Calculated properties

According to PBE, Zn substituting for Ni in AgNiAl [I4mm] (1 in 9) has an energy of substitution of 0.64 eV.

According to PBE, a neutral Rb vacancy (8-fold site) in Rb3TaO8 [I-42m] (24-atom cell) has a M_tot per cell of 1 μ_B and a largest on-site spin moment of 0.071 μ_B.

At the vdW-DF-C09 level, the (001) face of orthorhombic NiSi [Pnma, #62] (13.7 Å thin film) shows a N(E) within ~0.2 eV of E_F of 0.374 states/eV per atom.

At the r2SCAN level, a neutral lithium-site vacancy (V_Li) in rhombohedral NaLiNb2O6 [R3, #146] (supercell of 40 atoms) shows an average outward displacement of the defect's nearest neighbors of 0.116 angstrom and a largest host-atom relaxation distance of 0.151 angstrom.